{"formula": "amorphous Si3N4 with 4.3 NH2 and 4.3 NH per nm²", "case": "reaction N-H* + Ru(tmm)(CO)3 → N-Ru(CO)3(tmm·H)* (Ru(tmm)(CO)3 = tricarbonyl(trimethylenemethane)ruthenium) at a full inhibitor layer of acetic acid (bound by AcOH + NH2* → C2H3O2* + NH3; 4.3 per nm²), 1.16 nm² cell, gas at 10 Pa", "xc": "transition-state theory on r2SCAN+rVV10", "remark": "not checked against measurements; its edge-sharing tetrahedra may be unusually reactive; one patch of a glass that a learned potential made; other bonds change too; the slab has a lower form; with estimated vibrations", "log10 of the prefactor of the reaction from the adsorbed state in s⁻¹ (250 °C)": 13.2, "log10 of the rate constant of the reaction from the adsorbed state in s⁻¹ (250 °C)": -11.7}
{"formula": "AlMe2(OiPr) adsorbed on Si0.5Ge0.5(100), with OH on each dimer's Si and H on its Ge, on alternate sides of the row", "case": "molecular adsorbate, areal density 0.82 nm⁻²", "xc": "r2SCAN+rVV10", "remark": "not checked against measurements; one random arrangement of the alloy; counts from the monomer, though the vapour can be largely dimers; at best metastable, as a reacted form is lower in r2SCAN+rVV10", "adsorption energy (negative if bound) [eV]": -1.53}
{"formula": "gallium nitride (GaN)", "sg": "P63mc", "case": "wurtzite-type, stretched along [2-1-13] with transverse and shear stresses relaxed to zero", "xc": "r²SCAN", "transverse strain (perpendicular to the load and to [01-10], at 15% tensile strain) [%]": -5.4, "transverse strain (perpendicular to the load and to [01-10], at 17.5% tensile strain) [%]": -6.4, "transverse strain (perpendicular to the load and to [01-10], at 20% tensile strain) [%]": -7.4, "transverse strain (perpendicular to the load and to [01-10], at 21.2% tensile strain) [%]": -7.7, "transverse strain (perpendicular to the load and to [01-10], at 22.5% tensile strain) [%]": -5.2}
{"formula": "aluminum (Al)", "sg": "Fm-3m", "case": "isolated [100] nanowire with a diameter of 0.45 nm, made, 4 atoms/cell", "xc": "r²SCAN", "remark": "not checked against measurements; magnetic here, unlike the bulk, perhaps spuriously", "excess energy over the bulk crystal (0 K) [eV/atom]": 1.352, "excess energy per nominal surface area (0 K) [J/m²]": 1.54}